Calculated properties

Q: What does DFT (PBEsol) give for La₈PdAu₄ (R3̄m, #166)?
A: The theoretical density is 7.96 g/cm3, the ΔE vs. competing phases is 199 meV/atom and the electronic density of states at the Fermi level N(EF) is 1.09 per eV per atom.

Q: What does r2SCAN meta-GGA give for Pr₃AsSe₂ (P3̄m1, #164)?
A: The theoretical density is 6.55 g/cm3, the ΔE vs. competing phases is 12 meV/atom and the electronic density of states at the Fermi level N(EF) is 0.41 per eV per atom.